DFT results

Bis(acetylacetonato)dioxomolybdenum adsorbed on TiN(111), with a full layer of O in the places of the next N, and H on one O in three (1.62 nm² cell) was studied in transition-state theory on rev-vdW-DF2//r2SCAN+rVV10 (remark: not checked against measurements; includes a rearrangement of the surface), where its Arrhenius activation energy of molecular desorption at 250 °C equals 1.25 eV, its lg(k_des/s⁻¹), molecular desorption, T = 150 °C equals 5.6, its lg(k_des/s⁻¹), molecular desorption, T = 250 °C equals 8.5, its lg(k_des/s⁻¹), molecular desorption, T = 350 °C equals 10.4 and its lg(k_des/s⁻¹), molecular desorption, T = 450 °C equals 11.8.
The reaction O-H* + Hf(MeCp)2Me(OMe) → O-Hf(MeCp)2Me* + MeOH (Hf(MeCp)2Me(OMe) = methoxo(methyl)bis(methylcyclopentadienyl)hafnium) on α-cristobalite SiO2(101) slab terminated by single silanols at a coverage of 4.9 nm⁻² (A = 1.63 nm², P = 10 Pa) was studied in transition-state theory on rev-vdW-DF2//r2SCAN+rVV10 (remark: not checked against measurements), where its Arrhenius desorption energy E_des of the gaseous product, T = 250 °C equals 0.56 eV and its log10(k_des/s⁻¹) of the gaseous product at 250 °C equals 10.8.
Within transition-state theory on r2SCAN+rVV10, the reaction Ta(NMe2)5 → Ta(NMe2)4* + NMe2* (Ta(NMe2)5 = pentakis(dimethylamido)tantalum) at a full inhibitor layer of butanethiol (bound by BuSH → C4H9S* + ½ H2; 6.1 per nm²), less one molecule per cell, on bare W(110) surface (A = 1.48 nm², P = 10 Pa) (remark: not checked against measurements; from a constrained structure, not a true saddle; the inhibitors move aside, over an unknown barrier; the reference layer relaxed to a lower form; with estimated vibrations) is found to have an Arrhenius activation energy of the surface reaction starting from the adsorbed state at 250 °C of 7.49 eV, a log10(ν / s⁻¹) of the reaction out of the adsorbed state at 250 °C of 9.6, a log10 of the forward rate constant from the adsorbed state (s⁻¹) at 250 °C of -62.6 and a decadic logarithm of the reaction probability per incident molecule at 250 °C of -76.9.
The reaction Hf(NMe2)4 → HfC8H24N4(H)* (in which the surface's O-H bond parts, with what it took from the surface in brackets; Hf(NMe2)4 = tetrakis(dimethylamido)hafnium) at a full inhibitor layer of isopropanol (bound by iPrOH + OH* → C3H7O* + H2O; 5.0 per nm²) on a-HfO2 with a surface OH coverage of 6.7 per nm² (1.19 nm² supercell) was studied in HSE06-D3(BJ)//r2SCAN+rVV10 (remark: not checked against measurements; a product has no bond to the surface, and might desorb; one patch of a glass that a learned potential made), where its reaction energy before product desorption, relative to the separated reactants equals 0.65 eV.
The reaction CCTBA → Co2(CO)5(C6H10)* + CO* (CCTBA = dicobalt hexacarbonyl tert-butylacetylene) at a full inhibitor layer of aniline (bound by aniline → C6H6N* + ½ H2; 5.4 per nm²) on bare Cu(111) (1.48 nm² cell) was studied in rev-vdW-DF2//r2SCAN+rVV10 (remark: not checked against measurements; a product has no bond to the surface, and might desorb; a surface atom is drawn up, over an unknown barrier), where its reaction energy before product desorption, relative to the separated reactants equals 1.20 eV.
TiBr4 adsorbed on a full inhibitor layer of (dimethylamino)trimethylsilane (bound by SiMe3(NMe2) → SiC5H14N* + ½ H2; 1.9 per nm²), less one molecule per cell, on bare Ru(0001) surface (1.57 nm² supercell) was studied in transition-state theory on optB88-vdW//r2SCAN+rVV10 (remark: not checked against measurements; with estimated vibrations), where its Arrhenius activation energy of molecular desorption at 400 °C equals 3.72 eV, its lg(k_des/s⁻¹), molecular desorption, T = 250 °C equals -18.3, its lg(k_des/s⁻¹), molecular desorption, T = 400 °C equals -10.3 and its lg(k_des/s⁻¹), molecular desorption, T = 550 °C equals -5.2.